Calculated properties

Formula & Space group & Case & Theory & Result \\
\hline
Na4SnO4 & P-1 & (010) surface, ending in O over O and 2 Na, from the bulk band edges & HSE06 & electron affinity 3.53 eV \\
Al$_5$Co$_2$ & P6$_3$/mmc, hexagonal & (10-11)-oriented surface, top layer 2 Al, then 2 Al and Al & r²SCAN & work function 4.11 eV \\
CaMnSn & P4/nmm & (100) surface, ending in half a plane of CaMnSn over CaMnSn & r²SCAN & outer atoms move out from slab middle (Ca) -0.06 Å; outer atoms move out from slab middle (Mn) -0.40 Å; outer atoms move out from slab middle (Sn) 0.20 Å \\
C$_{11}$H$_{10}$Cu$_2$I$_2$N$_2$S & P-1, triclinic & $\mathrm{V_{N}}$, 2i site at (0.13, 0.42, 0.38) & HSE06 & transition level above valence band (0/-1) 1.56 eV; transition level below conduction band (0/-1) 1.22 eV \\